t-Hf<sub>0.5</sub>Zr<sub>0.5</sub>O<sub>2</sub>:Bi (P42/nmc) with 18.8% Bi on the cation sublattice and 4.69% charge-compensating V_O on the O sublattice, stress-free, one quasi-random Hf13Zr13Bi6O61 cell | DFT (PBEsol) (remark: not checked against measurements; the tetragonal cell is distorted, and is tetragonal only on average) | mean optical permittivity: 5.69
monoclinic (P21/c) HfO<sub>2</sub> in which Si takes 12.5% of the metal sites by successively filling neighbouring metal planes normal to the a axis of the polar structure, stress-free, Hf28Si4O64 cell | DFT-LDA (remark: not checked against measurements) | mean optical permittivity: 4.83
polar orthorhombic (Pca21) ZrO<sub>2</sub> with Ce on 6.25% of the cation sites, stress-free, one quasi-random Zr30Ce2O64 cell | DFT-LDA (remark: not checked against measurements) | mean optical permittivity: 5.65
t-Hf<sub>0.5</sub>Zr<sub>0.5</sub>O<sub>2</sub>:Ca (P42/nmc) with 3.12% Ca on the cation sublattice and 1.56% charge-compensating V_O on the O sublattice, stress-free, one quasi-random Zr16Hf15CaO63 cell | DFT-LDA (remark: not checked against measurements) | mean optical permittivity: 5.35
Pca2₁ ZrO<sub>2</sub> with 12.5% Ga on cation sites and 6.25% F on anion sites, stress-free, one quasi-random Zr28Ga4O60F4 cell | HSE06 hybrid DFT (remark: not checked against measurements) | mean optical permittivity: 4.45
ZrO<sub>2</sub>, tetragonal, S.G. P42/nmc, clamped to the polar phase's (011) plane at -1% biaxial strain, in its own lowest orientation | DFT (PBEsol) (remark: not checked against measurements) | mean optical permittivity: 5.57
La-doped polar orthorhombic HfO<sub>2</sub> (Pca2₁) with La on 12.5% of cation sites and charge-compensating vacancies on 3.12% of O sites, stress-free, one quasi-random Hf28La4O62 cell | r2SCAN+rVV10 (remark: not checked against measurements) | mean optical permittivity: 4.66
t-ZrO<sub>2</sub>:Sm (P42/nmc) with 6.25% Sm on the cation sublattice and 1.56% charge-compensating V_O on the O sublattice, stress-free, one quasi-random Zr30Sm2O63 cell | r2SCAN+rVV10 (remark: not checked against measurements) | mean optical permittivity: 5.06
Ge-doped monoclinic Hf<sub>0.5</sub>Zr<sub>0.5</sub>O<sub>2</sub> (P21/c) with 3.12% of cation sites substituted, stress-free, one quasi-random Zr16Hf15GeO64 cell | r2SCAN+rVV10 (remark: not checked against measurements) | mean optical permittivity: 4.73
tetragonal (P42/nmc) ZrO2 with Si on 6.25% of the cation sites, clamped to the polar phase's (111) plane at -2% biaxial strain, in its own lowest orientation, one quasi-random Zr30Si2O64 cell | r2SCAN+rVV10 (remark: not checked against measurements) | mean optical permittivity: 4.96
Be-doped polar orthorhombic Hf<sub>0.5</sub>Zr<sub>0.5</sub>O<sub>2</sub> (Pca2₁) with Be on 9.38% of cation sites and charge-compensating vacancies on 4.69% of O sites, stress-free, one quasi-random Zr15Hf14Be3O61 cell | r2SCAN+rVV10 (remark: not checked against measurements) | mean optical permittivity: 4.67
tetragonal (P42/nmc) ZrO2 with Al on 6.25% of the cation sites and Ta on 6.25% of the cation sites, clamped to the polar phase's (001) plane at -2% biaxial strain, in its own lowest orientation, one quasi-random Zr28Al2Ta2O64 cell | DFT-LDA (remark: not checked against measurements) | mean optical permittivity: 5.52